DFT results

1. intermediate of water-mediated Al-P bond cleavage in AlCl₂(H₂O)-PH₂ (AlP cluster model) in aqueous solution, 3 further explicit waters, in pure water, hydrolysis; at this point: with the bond whole and no new group other than water on the metal: ωB97M-V/SMD//B3LYP-D4 Al-P Wiberg bond order (bond to the leaving group) 0.43, intrinsic atomic orbital charge on the central Al 1.11 e, intrinsic atomic orbital charge on the leaving P 0.22 e